First-principles data

compound; symmetry; functional; result
SrAlSiH; P3m1; DFT-PBEsol; "elastic modulus C33 59.75 GPa; elastic modulus C44 44.90 GPa; Poisson's ratio (Hill) 0.185; longitudinal wave velocity of the polycrystalline aggregate 5.891 km s⁻¹; S-wave velocity of the polycrystalline material 3.661 km s⁻¹; Debye temperature Θ_D from the average sound velocity 455.4 K"
In2GaP2As; I-4m2; DFT-PBEsol; "elastic modulus C33 99.39 GPa; elastic modulus C44 43.96 GPa; Poisson's ratio (Hill) 0.283; empirical-model Hv 5.170 GPa; longitudinal wave velocity of the polycrystalline aggregate 4.779 km s⁻¹; S-wave velocity of the polycrystalline material 2.631 km s⁻¹"
AgAl; P3̄m1, No. 164; DFT-PBEsol; "elastic modulus C33 158.8 GPa; elastic modulus C44 17.48 GPa; Poisson's ratio (Hill) 0.385; longitudinal wave velocity of the polycrystalline aggregate 4.435 km s⁻¹; S-wave velocity of the polycrystalline material 1.917 km s⁻¹; Debye temperature Θ_D from the average sound velocity 254.2 K"
Ti₂HfC₃; I4/mmm, No. 139; DFT-PBEsol; "elastic modulus C33 551.0 GPa; elastic modulus C44 165.3 GPa; Poisson's ratio (Hill) 0.210; longitudinal wave velocity of the polycrystalline aggregate 7.932 km s⁻¹; S-wave velocity of the polycrystalline material 4.804 km s⁻¹; Debye temperature Θ_D from the average sound velocity 715.9 K"